BaSn [R-3m, #166] / TPSS (remark: doubtful: it includes the strain energy of another functional's geometry) / formation energy: -0.39 eV per atom
ReMo₃SSe₇ [Pm, #6] / TM (remark: doubtful: it includes the strain energy of another functional's geometry) / formation energy: -0.63 eV per atom
Mo₃Ru₂Cu₃ [R32, #155] / HSE06 hybrid DFT / formation energy: 0.32 eV per atom
RuCu₃Al₆ [P3m1, #156] / DFT (PBEsol) / formation energy: -0.33 eV per atom
AgAuGa₂S₄ [P222₁, #17] / DFT-LDA (remark: doubtful: it includes the strain energy of another functional's geometry) / formation energy: -0.56 eV per atom
ZnPtO₃ [Cmmm, #65] / DFT-LDA (remark: doubtful: it includes the strain energy of another functional's geometry) / formation energy: -1.10 eV per atom
Zr2FeN [P63/mmc] / DFT (PBEsol) / formation energy: -0.86 eV per atom
NbSi3C4 [R3m] / HSE06 hybrid DFT (remark: doubtful: it includes the strain energy of another functional's geometry) / formation energy: -0.07 eV per atom